Calculated properties

[PBEsol] Li2AgAuAs4 (#1) (remark: doubtful: the gap is so narrow that the bands may be crossed or inverted): theoretical energy gap = 0.1 eV
[HSE06] Bi2S3 (Pccn): theoretical energy gap = 2.4 eV [experimental value: Bi2S3 (Pnma): band gap 1.3 eV (298 K)]
[r2SCAN] Hf4TeSe3 (#9), Cc order with 50% unlike pairs: theoretical energy gap = 0.0 eV
[rSCAN] V3RhPt4 (#38): theoretical energy gap = 0.0 eV
[HSE06] Hf3ZrPd4Ge4 (Pm): theoretical energy gap = 0.0 eV
[LDA] B2Al3N4P (#119): theoretical energy gap = 1.1 eV
[DD-r2SCANH+SOC] SiHI3 (#173), at 2 GPa: theoretical energy gap = 4.7 eV
[PBEsol] Mg2HgZnS4 (I-42m): theoretical energy gap = 1.7 eV
[HSE06+D3(BJ)] Sn2Pt3S5Se5 (#156): theoretical energy gap = 0.8 eV
[HSE06] SiGeS4 (#82): theoretical energy gap = 3.7 eV
[LC-ωPBE] discandium trisulfide (#70), +1.6% uniaxial strain along [001]: theoretical energy gap = 6.7 eV [experimental value: unstrained Sc2S3 (Fddd): band gap 2.8 eV]
[BEEF-vdW] RbNa5As2 (#156): theoretical energy gap = 0.0 eV